Calculated properties

At the rev-vdW-DF2 level, Mo(NH3)Cl3* dissociation to Mo(NH2)Cl3* and H* on the Mo/N termination of β-Mo2N(001) (remark: this method puts whole depositions too far uphill) shows a reaction energy with each species adsorbed separately of -0.81 eV.
According to ωB97M-V/SMD//B3LYP-D4 with no outer waters, the aqueous equilibrium [Cr(H2O)6]³⁺ + C3H3N2⁻ ⇌ [Cr(C3H4N2)(OH)(H2O)4]²⁺ + H2O (ligand, in any protonation state: pyrazole) (remark: this method missed its lab check; the method's mean absolute error on like measurements is 8.1 log units) has a common logarithm of the equilibrium binding constant at 25 °C of 27.8 and a standard molar Gibbs energy of reaction at 25 °C of -158.8 kJ mol⁻¹.